Calculated properties

With r²SCAN on r²SCAN+rVV10 geometries, we obtain for a free-standing (101) slab of tetragonal (P42/nmc) ZrO2 with 6 cation layers (indexed on a 3.6 × 3.6 × 5.2 Å cell, clean, co-doped with 1 La for Zr and 1 F for O per 45 Å² cell in the second cation layer) (remark: the same calculation in r2SCAN+rVV10 missed its lab check) an E_seg vs. slab center (negative favors segregation) of -0.330 eV per La.